Computed values

| compound | case | functional | remark | E_CBM - E(−1/0) [eV] | E(−1/0) - E_VBM [eV] |
|---|---|---|---|---|---|
| substitutional N at the O site in low-density amorphous InGaZnO4 (ρ = 5.24 g/cm³) | O site, d(O–Ga) = 1.86, 1.90 Å and d(O–Zn) = 2.03, 2.27 Å in the pristine structure | DD-PBE0 | a learned potential made the glass; not checked against measurements, and a related check on crystals missed; a single hole may be bound too weakly; one site in one model | 1.84 | 1.88 |